Formula	Case	Method	Remark	Result
an O vacancy near the interface of amorphous Y2O3 on amorphous SiO2	0.7 Å into the amorphous Y2O3 from interface 1, total charge 0, reaction: the O vacancy + H2 → 2 H on its cations	r2SCAN	one path at one site in one model; the H2 is bound to the site; not checked against measurements	apparent activation energy relative to the separated neutral site and gas-phase H2 0.82 eV; energy of the reaction-path end point relative to the neutral site and H2 at infinite separation -0.44 eV
an O vacancy near the interface of SiO2 on relaxed Si0.5Ge0.5(001)	0.1 Å into the Si0.5Ge0.5 from interface 1, total charge 0, reaction: Si-Si + H2 → Si-H + H-Si	HISS	one path at one site in one model; not checked against measurements	apparent activation energy relative to the separated neutral site and gas-phase H2 2.42 eV; energy of the reaction-path end point relative to the neutral site and H2 at infinite separation 0.41 eV
ordinary Si-N bond near the interface of Si3N4 with Si(001)	1.8 Å into the amorphous Si3N4 from interface 1, total charge 0, reaction: among the atoms of Si-N + H2, a step that breaks H-H and forms Si-H, Si-H and N-H	r²SCAN+rVV10	one path at one site in one model; a more direct path may be much lower; not checked against measurements	apparent activation energy relative to the separated neutral site and gas-phase H2 1.74 eV
oxygen vacancy close to the interface between amorphous SiO2 and (-201) β-Ga2O3	6.1 Å into the β-Ga2O3 from interface 1, total charge 0, reaction: the O vacancy + H2 → 2 H on its cations	r²SCAN+rVV10	one path at one site in one model; the H2 is bound to the site; not checked against measurements	apparent activation energy relative to the separated neutral site and gas-phase H2 2.15 eV; energy of the reaction-path end point relative to the neutral site and H2 at infinite separation 0.53 eV
O vacancy near the interface of an amorphous HfO2 layer on a WS2 monolayer	3.2 Å into the amorphous HfO2 from interface 1, total charge 0, reaction: among the atoms of the O vacancy + H2, a step that breaks Hf-H and forms Hf-H	RPBE	one path at one site in one model; a more direct path may be much lower; a doubtful saddle; no saddle lies above both ends; not checked against measurements	apparent activation energy relative to the separated neutral site and gas-phase H2 0.07 eV